{"formula": "SiN2", "sg": "Pa-3", "xc": "r2SCAN meta-GGA", "density ρ [g/cm3]": 4.26, "decomposition energy ΔEd (compound minus competing phases) [meV atom⁻¹]": 375, "cohesive energy Ec [eV/atom]": 5.37}
{"formula": "PdSeS", "sg": "P21", "xc": "r2SCAN+rVV10", "volume per atom [Å³ per atom]": 21}
{"formula": "Heusler SnHfRu2", "sg": "Fm-3m", "case": "(1 0 0) surface plane", "xc": "r2SCAN meta-GGA", "γ_surf [J/m^2]": 2.6}
{"formula": "InBi", "sg": "P4/nmm", "xc": "r2SCAN+rVV10", "density ρ [g/cm3]": 8.82, "decomposition energy ΔEd (compound minus competing phases) [meV atom⁻¹]": 12, "cohesive energy Ec [eV/atom]": 2.62, "N(EF) [per eV per atom]": 0.23}
{"formula": "Zn4SeS3", "sg": "P-43m", "case": "Li on Zn's site", "xc": "the study of a defect (r2SCAN+rVV10, against HSE06's band edges, with one trapped carrier's self-interaction removed)", "defect formation energy E_f (EF at midgap, most favorable chemical potentials) [eV]": -0.03}
{"formula": "lithium strontium gallium nitride LiSrGaN2", "sg": "C2/m", "xc": "r2SCAN meta-GGA", "ΔEf [eV/atom]": -0.7}
{"formula": "Mg5GdSr5LiO12", "sg": "P21", "xc": "r2SCAN meta-GGA", "calculated band gap [eV]": 3.8}
{"formula": "Sn3Se2S", "sg": "Pnma", "xc": "DD-r2SCANH with spin-orbit coupling", "calculated band gap [eV]": 1.0}
{"formula": "gallium aluminum telluride GaAlTe2", "sg": "Cmc21", "xc": "r2SCAN+rVV10", "density ρ [g/cm3]": 4.68, "decomposition energy ΔEd (compound minus competing phases) [meV atom⁻¹]": 13, "cohesive energy Ec [eV/atom]": 3.38}
{"formula": "lead lutetium selenide PbLu4Se3", "sg": "Pm-3m", "xc": "r2SCAN+rVV10", "shear modulus of elasticity [GPa]": 49, "Young's modulus [GPa]": 122}
{"formula": "lead titanium tungsten oxide Pb18Ti5WO36", "sg": "Cm", "xc": "r2SCAN+rVV10", "remark": "the magnetic order is undecided", "net spin moment [μB/atom]": 0.0}
{"formula": "titanium tantalum nitride Ti5Ta2N8", "sg": "R-3m", "xc": "r2SCAN meta-GGA", "density ρ [g/cm3]": 8.06, "cohesive energy Ec [eV/atom]": 6.74, "N(EF) [per eV per atom]": 0.388}
{"formula": "Be3GePN5", "sg": "C2", "case": "(0 0 1) surface plane", "xc": "r2SCAN meta-GGA", "γ_surf [J/m^2]": 2.6}
{"formula": "MgWN2", "sg": "P-6m2", "case": "no spin", "xc": "r2SCAN meta-GGA", "volume per atom [Å³ per atom]": 10}
{"formula": "AlSr3NaAs2Se2", "sg": "P2/m", "xc": "r2SCAN+rVV10", "calculated band gap [eV]": 1.2}
{"formula": "In4Sb3As", "sg": "P-43m", "xc": "r2SCAN+rVV10", "net spin moment [μB/atom]": 0.0}
{"formula": "trirutile-type Al2TeO6", "xc": "r2SCAN+rVV10, averaged at 300 K", "mean hole effective mass mh* [m0]": 1.37}
{"formula": "Hf3C2Te2", "sg": "R-3m", "xc": "r2SCAN+D4", "compression modulus [GPa]": 66}
{"formula": "SrPb2NdGaTi3O12", "sg": "P1", "xc": "r2SCAN meta-GGA", "decomposition energy ΔEd (compound minus competing phases) [meV atom⁻¹]": 31}
{"formula": "Mo5TiHTe8", "sg": "P31", "xc": "r2SCAN meta-GGA", "volume per atom [Å³ per atom]": 25}
{"formula": "Ca2Fe6O11", "sg": "R32", "xc": "r2SCAN+U", "ΔEf [eV/atom]": -2.0}
{"formula": "KPd4As2", "sg": "R-3m", "case": "(0001) surface, slab: large", "xc": "r2SCAN meta-GGA", "adsorption energy E_ads of H at the r2SCAN level [eV]": 0.03}
{"formula": "Sc6In5S11", "sg": "P-3m1", "xc": "r2SCAN+rVV10", "compression modulus [GPa]": 52}
{"formula": "TlIn2F7", "sg": "Imm2", "xc": "r2SCAN+rVV10", "net spin moment [μB/atom]": 0.0}
{"formula": "Sn4GaMg2Cu9Te16", "sg": "P2", "xc": "r2SCAN+rVV10", "net spin moment [μB/atom]": 0.0}
{"formula": "barium bismuth aluminum oxide Ba2BiAlO6", "sg": "P21/m", "xc": "r2SCAN meta-GGA", "calculated band gap [eV]": 1.5}
{"formula": "barium bismuth iodide Ba3BiI3", "sg": "I4132", "xc": "r2SCAN+rVV10", "ΔEf [eV/atom]": -1.8}
{"formula": "Ba7Ag2Bi intermetallic", "sg": "Cmc21", "xc": "r2SCAN+rVV10", "shear modulus of elasticity [GPa]": 7, "Young's modulus [GPa]": 19}
{"formula": "Ti5Re4 intermetallic", "sg": "P-3m1", "xc": "r2SCAN meta-GGA", "shear modulus of elasticity [GPa]": 91, "Young's modulus [GPa]": 237}
{"formula": "Al2Hg3Mg2Li2S9", "sg": "Cm", "xc": "r2SCAN+rVV10", "density ρ [g/cm3]": 4.21, "decomposition energy ΔEd (compound minus competing phases) [meV atom⁻¹]": 49, "cohesive energy Ec [eV/atom]": 3.52}
{"formula": "MgLiBN2", "sg": "I-4m2", "xc": "r2SCAN meta-GGA", "ΔEf [eV/atom]": -1.1}
{"formula": "calcium nickel germanide Ca4NiGe3", "sg": "C2/m", "xc": "r2SCAN meta-GGA", "volume per atom [Å³ per atom]": 24}